Simulation summary

Compound & Space group & Theory & Result \\
\hline
InNbPd$_{14}$ & P4/mmm & r2SCAN meta-GGA & electrons per atom (filled shells, Nb 4d) 3.8; band centre from the Fermi level (filled shells, Nb 4d) -3.36 eV; electrons per atom (filled shells, Pd 4d) 9.3; band centre from the Fermi level (filled shells, Pd 4d) -2.66 eV; electrons per atom (filled shells, In 5s) 1.1; band centre from the Fermi level (filled shells, In 5s) -6.60 eV \\
In$_{6}$S$_{7}$ & P2$_{1}$/m & r2SCAN meta-GGA & distance to the next valence band 0.49 eV \\